Within DFT (PBEsol), a neutral $\mathrm{C_{i}}$ center in GdAuCu$_4$ (No. 216) (supercell of 24 atoms) is found to have a largest shift of a host atom of 0.379 Å.

Within r2SCAN meta-GGA, a neutral $\mathrm{P_{i}}$ center in La$_6$AsP$_2$Te$_3$ (No. 2) (supercell of 36 atoms) is found to have a largest shift of a host atom of 1.015 Å.